DFT results

r2SCAN molecular dynamics gives the recoil ejection of Cl from the surface of (0001) surface of α-quartz SiO₂ bearing 9.7 geminal silanols per nm², with 4.2 HCl per nm² added (kick along the outward normal to the Cl atom, which has no covalent bonds to the surface and lies 1.03 Å below the highest atom, 1.44 nm² cell at 0 K, one trajectory after a recoil of 2.07 eV, the departing fragment being the kicked atoms with any ligands that hung on them, less any that have broken away) (remark: may be off, as the trajectory didn't conserve energy well) a sum of the atomic-sphere magnetic moments of the departing fragment at 16.3 fs of 0.00 μB, a sum of the atomic-sphere magnetic moments of the departing fragment at 32.8 fs of 0.00 μB, a sum of the atomic-sphere magnetic moments of the departing fragment at 52.3 fs of 0.00 μB, a sum of the atomic-sphere magnetic moments of the departing fragment at 73.3 fs of 0.00 μB, a sum of the atomic-sphere magnetic moments of the departing fragment at 98.8 fs of 0.00 μB and a sum of the atomic-sphere magnetic moments of the departing fragment at 125.8 fs of 0.00 μB.
r2SCAN molecular dynamics gives the recoil ejection of AlH from the surface of initially clean Al(111) with 14.5 H atoms added per nm² (AlH given 4.146 eV along the outward surface normal as one unit, bound by 3 Al-H bonds, Al 1.58 Å beneath the top atom, 0.83 nm² cell, T = 0 K, one MD run, leaving fragment counted as the kicked atoms and any ligands that stayed on them, without those that detached) a sum of the atomic-sphere magnetic moments of the departing fragment at 9.99 fs of 0.00 μB, a sum of the atomic-sphere magnetic moments of the departing fragment at 22.38 fs of 0.00 μB, a sum of the atomic-sphere magnetic moments of the departing fragment at 36.94 fs of 0.00 μB, a sum of the atomic-sphere magnetic moments of the departing fragment at 52.04 fs of 0.00 μB, a sum of the atomic-sphere magnetic moments of the departing fragment at 69.55 fs of 0.00 μB and a sum of the atomic-sphere magnetic moments of the departing fragment at 92.38 fs of 0.15 μB.